DFT results

Formula & Symmetry & System & Theory & Remark & Result \\
\hline
cleavage of SiH$_3$Cl* into SiH$_3$* + Cl* on a CoSi$_2$(111) slab terminated by Si and pre-covered by 0.7 iPr-dad per nm² & - & 1.49 nm² cell, iPr-dad: 1,4-diisopropyl-1,4-diazabutadiene & r2SCAN+rVV10//rev-vdW-DF2 & the same calculation in rev-vdW-DF2 missed its lab check on clean surfaces' barriers & forward activation barrier from the adsorbed reactant 0.88 eV; reverse activation barrier from the separately adsorbed products 1.92 eV; transition-state level on the energy profile, with the gas-phase reactant as zero 0.49 eV \\
β-Si$_3$N$_4$(0001) with surface densities of 6.0 nm⁻² for NH$_2$ and 6.0 nm⁻² for NH & - & band of the wag of BH2 bonded to B and N (the lower in wavenumber of 2 such; 2 modes per cell) at the reacting site after the step N-H* + B2H6 → N-B2H5* + H2, in-plane cell area of 1.5 nm² & r2SCAN+rVV10 & such values missed their lab check in r2SCAN+rVV10; the product may have lower forms & intensity-weighted band centre (harmonic) 986 1/cm \\
clean GaN(10$\bar{1}$0) apart from one Si atom occupying the nearest like top-layer site not bonded to the site & - & reaction NH3(g) + CH3* → NH2* + CH4(g) (exchange with a surface group; the molecule's H atom bonds to the surface group's C atom, and the rest of the molecule stays on the surface) at a surface Ga atom, with an H-terminated N neighbour, 1.32 nm² supercell & transition-state theory on r2SCAN+rVV10 & not checked against measurements; a barrierless path may exist; its electronic state is in doubt & common logarithm of the barrier-crossing frequency per free site, in s⁻¹, from the gas at 1 Torr and 1100 °C 4.8; log k (base 10, s⁻¹) referenced to the adsorbed state, T = 700 °C 8.2; log k (base 10, s⁻¹) referenced to the adsorbed state, T = 900 °C 9.1; log k (base 10, s⁻¹) referenced to the adsorbed state, T = 1100 °C 9.7 \\
GaN & F-43m & in tension along [100], other stresses relaxed & r2SCAN & - & transverse strain along [010] at 1% tensile strain -0.3 %; transverse strain along [010] at 2.5% tensile strain -0.8 %; transverse strain along [010] at 5% tensile strain -1.6 %; transverse strain along [010] at 7.5% tensile strain -2.3 %; transverse strain along [010] at 10% tensile strain -3.0 %; transverse strain along [010] at 12.5% tensile strain -3.5 % \\
WS$_2$ (monolayer) & - & etch step O3(g) → O (on 1 S) + O2 (near the surface, with no covalent bond to it) (O3 breaking its O-O bond), surface area of 1.39 nm² per cell & r2SCAN+rVV10 & its electronic state is in doubt & zero-point contribution to the reaction energy, referenced to the separated reactants and taken to the product 0.04 eV \\
SiF$_3$-NHSi(NH$_2$)$_3$ + H$_3$O⁺ (aq), TS3 of acid hydrolysis of Si-N, silicon nitride cluster model & - & 3 further explicit waters, etchant at 1 mol/L, associative path; at this point: H transfer & B3LYP-D4/C-PCM & - & Si–N distance to the leaving group 1.814 Å; imaginary-mode frequency ν$_i$ (magnitude) 990 1/cm \\
amorphous In-Zn mixed oxide with a molar In-to-Zn ratio of 2:1 & - & O atom (bonded to 2 In and 2 Zn; 3.80 Å from the defect) at an O vacancy holding two H (charge +2; as one H on metal and a hydroxyl; the missing O was bonded to 4 In; nearest metals In at 1.9 Å, In at 2.0 Å, In at 2.4 Å, In at 2.6 Å and In at 3.3 Å) & r2SCAN & not checked against measurements; a learned potential made the glass; includes a lasting rearrangement of the glass; without the cell's charged background, about 0.2 eV higher per unit of positive charge; with the core hole its sign may differ & ΔE$_B$(O 1s, initial state) with respect to the pristine-film O average -0.17 eV; O 1s binding energy shift in the initial-state approximation, relative to the same atom without the defect 0.19 eV \\
N-precovered Ir(111) (3.9 N per nm²) with adsorbed CCHCHCHCC & - & in-plane cell area 1.03 nm² & rev-vdW-DF2 & - & Bader net charge Q$_{ads}$ -0.53 e; adsorption-induced work function shift Δφ -0.96 eV; maximum harmonic vibrational wavenumber of the adsorbate 3096 1/cm \\